DFT results

Task: estimate the collision-limit rate theory on ωB97M-V//ωB97X-D3(BJ) result for the gas-phase abstraction Si(CH3)3(N(CH3)2) + Br → Si(CH3)3(N(CH2)(CH3)) + HBr (remark: no saddle was found, and the real rate may be far lower).
Answer: log10 per-collision reaction probability (upper bound, 100 °C, high-pressure limit) -0.9, log10 per-collision reaction probability (upper bound, 200 °C, high-pressure limit) -0.5, log10 per-collision reaction probability (upper bound, 300 °C, high-pressure limit) -0.2 and log10 per-collision reaction probability (upper bound, 400 °C, high-pressure limit) -0.1

Q: What does collision-limit rate theory on ωB97M-V//ωB97X-D3(BJ) give for the gas-phase protolysis Ru(acac)2(CO)2 + CH3CH(CH3)OH → Ru(CH3CH(CH3)O)(acac)(CO)2 + Hacac (Hacac: acetylacetone (enol), acac: acetylacetonate) (remark: this method missed its lab check on rates; no saddle was found, and the real rate may be far lower)?
A: The log10 per-collision reaction probability (upper bound, 100 °C, high-pressure limit) is -19.6, the log10 per-collision reaction probability (upper bound, 200 °C, high-pressure limit) is -15.3, the log10 per-collision reaction probability (upper bound, 300 °C, high-pressure limit) is -12.5 and the log10 per-collision reaction probability (upper bound, 400 °C, high-pressure limit) is -10.5.

Task: estimate the collision-limit rate theory on ωB97M-V//ωB97X-D3(BJ) result for the bimolecular gas-phase exchange Ti(CH₃)₂F₂ + Al(CH₃)₃ → Ti(CH₃)₃F + Al(CH₃)₂F (remark: not checked against measurements; no saddle was found, and the real rate may be far lower).
Answer: log10 per-collision reaction probability (upper bound, 100 °C, high-pressure limit) -2.0, log10 per-collision reaction probability (upper bound, 200 °C, high-pressure limit) -1.4, log10 per-collision reaction probability (upper bound, 300 °C, high-pressure limit) -1.1 and log10 per-collision reaction probability (upper bound, 400 °C, high-pressure limit) -0.8

Task: estimate the collision-limit rate theory on ωB97M-V//ωB97X-D3(BJ) result for the gas-phase ligand exchange WH3Cl2 + BH3 → WH4Cl + BH2Cl (remark: not checked against measurements; no saddle was found, and the real rate may be far lower; the pair may be trapped as a complex; strong spin-orbit coupling is left out).
Answer: log10 per-collision reaction probability (upper bound, 100 °C, high-pressure limit) -6.3, log10 per-collision reaction probability (upper bound, 200 °C, high-pressure limit) -4.8, log10 per-collision reaction probability (upper bound, 300 °C, high-pressure limit) -3.8 and log10 per-collision reaction probability (upper bound, 400 °C, high-pressure limit) -3.1

Task: estimate the collision-limit rate theory on ωB97M-V//ωB97X-D3(BJ) result for the bimolecular gas-phase exchange Ti(CH₃)₃I + Al(CH₃)₃ → Ti(CH₃)₄ + Al(CH₃)₂I (remark: not checked against measurements; no saddle was found, and the real rate may be far lower).
Answer: log10 per-collision reaction probability (upper bound, 100 °C, high-pressure limit) -3.6, log10 per-collision reaction probability (upper bound, 200 °C, high-pressure limit) -2.8, log10 per-collision reaction probability (upper bound, 300 °C, high-pressure limit) -2.3 and log10 per-collision reaction probability (upper bound, 400 °C, high-pressure limit) -2.0

Q: What does collision-limit rate theory on ωB97M-V//ωB97X-D3(BJ) give for the gas-phase ligand exchange Cu(dmap)2 + SiH3N(CH3)2 → Cu(N(CH3)2)(dmap) + SiH3OCH(CH2N(CH3)2)(CH3) (dmap: 1-dimethylamino-2-propoxide) (remark: not checked against measurements; no saddle was found, and the real rate may be far lower; a second search found a slower path, over a saddle)?
A: The log10 per-collision reaction probability (upper bound, 100 °C, high-pressure limit) is -6.3, the log10 per-collision reaction probability (upper bound, 200 °C, high-pressure limit) is -4.6, the log10 per-collision reaction probability (upper bound, 300 °C, high-pressure limit) is -3.6 and the log10 per-collision reaction probability (upper bound, 400 °C, high-pressure limit) is -2.9.

Task: estimate the collision-limit rate theory on ωB97M-V//ωB97X-D3(BJ) result for the gas-phase protolysis AlF3 + (CH3)3CNH2 → Al((CH3)3CNH)F2 + HF (remark: this method missed its lab check on rates; no saddle was found, and the real rate may be far lower; the pair may be trapped as a complex).
Answer: log10 per-collision reaction probability (upper bound, 100 °C, high-pressure limit) -11.5, log10 per-collision reaction probability (upper bound, 200 °C, high-pressure limit) -9.3, log10 per-collision reaction probability (upper bound, 300 °C, high-pressure limit) -7.8 and log10 per-collision reaction probability (upper bound, 400 °C, high-pressure limit) -6.8

Q: What does collision-limit rate theory on ωB97M-V//ωB97X-D3(BJ) give for the gas-phase insertion pathway from Ta(CH₃)₃Cl₂ + SiF₂ to Ta(SiClF₂)(CH₃)₃Cl (remark: this method missed its lab check on rates; no saddle was found, and the real rate may be far lower; may be far slower at low pressure)?
A: The log10 per-collision reaction probability (upper bound, 300 °C, high-pressure limit) is -0.1 and the log10 per-collision reaction probability (upper bound, 400 °C, high-pressure limit) is -0.4.

Q: What does collision-limit rate theory on ωB97M-V//ωB97X-D3(BJ) give for the gas-phase protolysis Zr(NH2)2Cl2 + NH3 → Zr(NH2)3Cl + HCl (remark: this method missed its lab check on rates; no saddle was found, and the real rate may be far lower)?
A: The log10 per-collision reaction probability (upper bound, 100 °C, high-pressure limit) is -13.5, the log10 per-collision reaction probability (upper bound, 200 °C, high-pressure limit) is -10.7, the log10 per-collision reaction probability (upper bound, 300 °C, high-pressure limit) is -8.8 and the log10 per-collision reaction probability (upper bound, 400 °C, high-pressure limit) is -7.5.

Task: estimate the collision-limit rate theory on ωB97M-V//ωB97X-D3(BJ) result for the gas-phase ligand exchange Cu(P(CH3)3)Cp + AlH3 → CuH(P(CH3)3) + AlH2Cp (remark: not checked against measurements; no saddle was found, and the real rate may be far lower; one step's saddle wasn't found in DFT).
Answer: log10 per-collision reaction probability (upper bound, 200 °C, high-pressure limit) -2.6, log10 per-collision reaction probability (upper bound, 300 °C, high-pressure limit) -1.9 and log10 per-collision reaction probability (upper bound, 400 °C, high-pressure limit) -1.5

Q: What does collision-limit rate theory on ωB97M-V//ωB97X-D3(BJ) give for the gas-phase protolysis ZrH3Cl + H2 → ZrH4 + HCl (remark: this method missed its lab check on rates; no saddle was found, and the real rate may be far lower)?
A: The log10 per-collision reaction probability (upper bound, 100 °C, high-pressure limit) is -29.4, the log10 per-collision reaction probability (upper bound, 200 °C, high-pressure limit) is -23.3, the log10 per-collision reaction probability (upper bound, 300 °C, high-pressure limit) is -19.3 and the log10 per-collision reaction probability (upper bound, 400 °C, high-pressure limit) is -16.5.

Task: estimate the collision-limit rate theory on ωB97M-V//ωB97X-D3(BJ) result for the bimolecular gas-phase exchange ZrHCl₃ + AlH₃ → ZrH₂Cl₂ + AlH₂Cl (remark: not checked against measurements; no saddle was found, and the real rate may be far lower; the pair may be trapped as a complex).
Answer: log10 per-collision reaction probability (upper bound, 100 °C, high-pressure limit) -5.5, log10 per-collision reaction probability (upper bound, 200 °C, high-pressure limit) -4.1, log10 per-collision reaction probability (upper bound, 300 °C, high-pressure limit) -3.2 and log10 per-collision reaction probability (upper bound, 400 °C, high-pressure limit) -2.5

Task: estimate the collision-limit rate theory on ωB97M-V//ωB97X-D3(BJ) result for the bimolecular gas-phase exchange TiHBr₃ + BH₃ → TiH₂Br₂ + BH₂Br (remark: not checked against measurements; no saddle was found, and the real rate may be far lower; the pair may be trapped as a complex).
Answer: log10 per-collision reaction probability (upper bound, 100 °C, high-pressure limit) -13.1, log10 per-collision reaction probability (upper bound, 200 °C, high-pressure limit) -10.0, log10 per-collision reaction probability (upper bound, 300 °C, high-pressure limit) -8.1 and log10 per-collision reaction probability (upper bound, 400 °C, high-pressure limit) -6.7

Q: What does collision-limit rate theory on ωB97M-V//ωB97X-D3(BJ) give for the bimolecular gas-phase exchange ScH₂Br + SiH₄ → ScH₃ + SiH₃Br (remark: not checked against measurements; no saddle was found, and the real rate may be far lower)?
A: The log10 per-collision reaction probability (upper bound, 100 °C, high-pressure limit) is -20.3, the log10 per-collision reaction probability (upper bound, 200 °C, high-pressure limit) is -16.0, the log10 per-collision reaction probability (upper bound, 300 °C, high-pressure limit) is -13.2 and the log10 per-collision reaction probability (upper bound, 400 °C, high-pressure limit) is -11.2.